{"compound": "Ba4SnP", "space_group": "P4/mmm", "system": "neutral P vacancy, 24-atom cell", "method": "r²SCAN+SOC", "average DOS within approximately ±0.4 eV of the Fermi level [states/eV per atom]": 0.604}
{"compound": "(110) K2IrCl2Br4 surface", "space_group": "C2/m", "system": "11.5 Å film", "method": "r2SCAN", "spin polarization ratio near the Fermi energy [%]": -91.57, "highest spin moment of any atom [μB]": 0.592}